DFT results

the zirconium molybdenum sulfide ZrMoS4 (space group Cm) was studied in HISS (remark: doubtful), where its theoretical VBM–CBM gap equals 0.41 eV.
ordered Ga0.75Al0.25Sb (space group P-43m) (under 2 GPa pressure) was studied in HSE06, where its theoretical Eg (direct) equals 1.232 eV.
the gold antimonide AuSb (space group P2_1/m) was studied in PET-OMat-S (machine-learned potential) (remark: without LO-TO splitting), where its highest phonon wavenumber at q = 0 (without LO–TO splitting) equals 128 cm-1.
NbPd (space group P4/nmm) was studied in PET-OMat-S (machine-learned potential), where its bulk modulus K equals 180 GPa.
Within PBEsol, intermetallic ScRuNiGa (space group F-43m) is found to have a density of states N(E) averaged over approximately EF ± 0.2 eV of 0.271 states/eV per atom, an average vF of 3.823 10⁵ m/s, a Voigt–Reuss–Hill shear modulus of 73.22 GPa, an isotropic Young's modulus in the Voigt–Reuss–Hill (VRH) scheme of 192.1 GPa, an elastic modulus C11 of 249.0 GPa and an elastic modulus C12 of 130.2 GPa.
Within r2SCAN, the tungsten gallium carbide W2GaC (space group Cm) is found to have a theoretical density of 14.22 g/cm^3, a mean nearest-neighbour (NN) spacing of 2.274 angstrom and an average bond length from Ga to its 12 closest atoms of 2.876 angstrom.
Within Stillinger-Weber (force field), ordered Zn0.25Hg0.75S0.5Te0.5 (space group R3m) is found to have a bulk modulus K of 55 GPa.
Within GW (G0W0@r2SCAN), the gallium selenide Ga2Se3 (space group I4_1md) ((001) in-plane biaxial strain of -1.2%) is found to have a theoretical VBM–CBM gap of 3.21 eV. Measurements on unstrained Ga2Se3 (phase not stated) find a band gap of 1.9 eV.